Computed values

We ran r2SCAN+rVV10 on Cu_3 on Cl-terminated Si(100)-(2×1), one Cl per dimer atom (most stable configuration found, no reaction with the surface) (remark: this method missed its lab check; an atom lies within the surface; rests on an intact structure that is metastable against reacting with the surface; the flat form isn't level) and found that its Eb/n relative to isolated adatoms (positive = attractive) is 0.54 eV, its detachment energy of one atom to an isolated adatom is 0.94 eV, its excess energy per atom relative to the bulk metal is 1.38 eV and its average binding energy per atom of the supported cluster, free-atom reference (positive = bound) is 2.75 eV.
We ran PBEsol on a 5-atom Cu cluster on TiN(111) capped by 1 ML F occupying the N sites of the following layer (most stable configuration found, no reaction with the surface) (remark: the same calculation in r2SCAN+rVV10 missed its lab check; a cluster changed between flat and heaped in this method; an idealized termination; the flat form isn't level) and found that its Eb/n relative to isolated adatoms (positive = attractive) is 1.94 eV, its detachment energy of one atom to an isolated adatom is 2.52 eV, its excess energy per atom relative to the bulk metal is 2.07 eV, its average binding energy per atom of the supported cluster, free-atom reference (positive = bound) is 2.01 eV and its E_frag (3 + 2 atoms, fragments adsorbed) is 2.44 eV.